According to CCSD(T)//ωB97X-D3(BJ), gaseous BMe2(NMe2) (name: (dimethylamino)dimethylborane) (remark: not checked against measurements) has an adiabatic ionization energy of 8.51 eV.
According to RPBE + defect scattering theory, Mn_Cu in CuAl₂ intermetallic [I4/mcm] (remark: not checked against measurements; it's magnetic in only some functionals) has a residual resistivity in the dilute limit (averaged over directions) of 8.77 μΩ cm per at.%.
At the PBE0-D3(BJ)//ωB97X-D3(BJ) level, gaseous Rh(CO)2(NO) (name: dicarbonyl(nitrosyl)rhodium) (remark: not checked against measurements) shows a vertical ionization energy of 8.74 eV, an adiabatic ionization energy of 8.17 eV, a vertical electron affinity of 1.70 eV, an adiabatic electron affinity of 2.01 eV and an anion vertical detachment energy of 2.27 eV.
At the r2SCAN level, Rh_Zr in baddeleyite (ZrO₂) (net spin 0 μB at charge -1 and 1 μB at charge -2) (remark: one charge is never the lowest (negative U); such energies were too low in their lab check) shows a vertical photoionization energy (electron release from charge -2) of 2.10 eV.